First-principles data

IrAl (Pm-3m), freestanding 0.64 nm (110) film, 3-atomic-layer slab, ordered Cl adsorption on the top side at a coverage of 7.9 × 10¹⁴ atoms/cm² by DFT-r2SCAN → height of Cl above the film's highest atom 1.79 Å, shortest distance from adsorbed Cl to Ir 2.47 Å, shortest distance from adsorbed Cl to Al 2.49 Å, shortest distance from adsorbed Cl to Cl 2.99 Å
Rh (Fm-3m), freestanding 1.1 nm (111) film, 5-atomic-layer slab, ordered Cl adsorption on the top side at a coverage of 8 × 10¹⁴ atoms/cm² by DFT-r2SCAN → height of Cl above the film's highest atom 1.88 Å, shortest distance from adsorbed Cl to Rh 2.38 Å, shortest distance from adsorbed Cl to Cl 2.69 Å